Calculated properties

## TaAlO4 (space group Cmc21), biaxial ε∥ = +1.5%, (001) plane
DFT-r2SCAN results
ΔE vs. the undeformed cell: 5.359 meV atom⁻¹
direction-averaged in-plane stress σip (positive for tension): 4.822 GPa

## GeSiO4 (space group Pmn21)
DFT-PBEsol results
lattice parameter a: 2.781 Å
unit cell dimension b: 8.651 Å
c lattice constant: 4.302 Å
crystal density: 5.285 g/cm³
average distance from each atom to its closest neighbor: 1.813 Å
shortest center-to-vertex distance in the Si coordination polyhedron: 1.790 Å